{"compound": "Li3P (10-11) (P63/mmc) deposited on ZnO (10-10) (P63mc)", "method": "r²SCAN+rVV10", "work of separation W_sep [J/m^2]": 1.53, "closest atomic contact across the interface [angstrom]": 1.86, "interfacial dipole [eV]": -1.68}
{"compound": "VIr3 (100) (Pm-3m) deposited on HoAs (100) (Fm-3m)", "method": "r²SCAN+rVV10", "work of separation W_sep [J/m^2]": 2.94, "closest atomic contact across the interface [angstrom]": 2.54, "ΔΦ (VIr3 relative to HoAs) [eV]": 1.27}
{"compound": "MnF2 (100) (P42/mnm) deposited on CdTe (110) (F-43m)", "method": "r²SCAN+rVV10", "work of separation W_sep [J/m^2]": 0.473, "closest atomic contact across the interface [angstrom]": 2.35, "interfacial dipole [eV]": 0.307}
{"compound": "Immm CsO(011) on I-42d CuGaS2(101)", "method": "r²SCAN+rVV10", "work of separation W_sep [J/m^2]": 0.468, "closest atomic contact across the interface [angstrom]": 1.92, "interfacial dipole [eV]": -2.03}
{"compound": "MoS2 (0001) (P63/mmc) deposited on AgAlS2 (101) (I-42d)", "method": "r²SCAN+rVV10", "work of separation W_sep [J/m^2]": 0.311, "closest atomic contact across the interface [angstrom]": 2.72, "interfacial dipole [eV]": -0.316}
{"compound": "Im-3m Na(110) on C2/m Nb2Se(001)", "method": "r²SCAN+rVV10", "work of separation W_sep [J/m^2]": 0.846, "closest atomic contact across the interface [angstrom]": 2.84, "ΔΦ (Na relative to Nb2Se) [eV]": -0.720}
{"compound": "Fdd2 Ba3P4(010) on Pmc21 InGaN2(100) [wurtzite (11-20)], fit 2", "method": "r²SCAN+rVV10", "work of separation W_sep [J/m^2]": 0.981, "closest atomic contact across the interface [angstrom]": 2.55, "interfacial dipole [eV]": -1.08}
{"compound": "BaMg2Bi2 (0001) (P-3m1) deposited on Al2O3 (0001) (R-3c)", "method": "r²SCAN+rVV10", "work of separation W_sep [J/m^2]": 2.11, "closest atomic contact across the interface [angstrom]": 2.23, "interfacial dipole [eV]": 0.744}
{"compound": "Im-3m V(110) on C2/m CoGe(100)", "method": "r²SCAN+rVV10", "work of separation W_sep [J/m^2]": 4.40, "closest atomic contact across the interface [angstrom]": 2.35, "ΔΦ (V relative to CoGe) [eV]": 0.444}
{"compound": "BaGeO3 (001) (P212121) deposited on MoTe2 (0001) (P63/mmc)", "method": "r²SCAN+rVV10", "work of separation W_sep [J/m^2]": 0.311, "closest atomic contact across the interface [angstrom]": 3.13, "interfacial dipole [eV]": -0.408}
{"compound": "In (110) (I4/mmm) deposited on MoO2 (100) (P42/mnm), fit 3", "method": "r²SCAN+rVV10", "work of separation W_sep [J/m^2]": 0.839, "closest atomic contact across the interface [angstrom]": 2.14, "ΔΦ (In relative to MoO2) [eV]": -1.97}
{"compound": "In (101) (I4/mmm) deposited on Ti3AlC2 (0001) (P63/mmc)", "method": "r²SCAN+rVV10", "work of separation W_sep [J/m^2]": 3.21, "closest atomic contact across the interface [angstrom]": 2.93, "ΔΦ (In relative to Ti3AlC2) [eV]": -0.866}